Simulation summary

Compound, Case, Functional, Remark, Transition-state Bader charge summed over all atoms of the incoming gas [e], Overall Bader (AIM) charge on the atoms of gas-phase origin with the products adsorbed on the surface [e]
clean rutile-type GeO2(110), "etch step NF3(g) → F (on 1 Ge) + NF2 (on 1 O) (NF3 breaking its N-F bond), lateral cell size: 1.07 nm²", r²SCAN+rVV10, sensitive to the slab's thickness; charges from the smooth valence density, -0.09, -0.54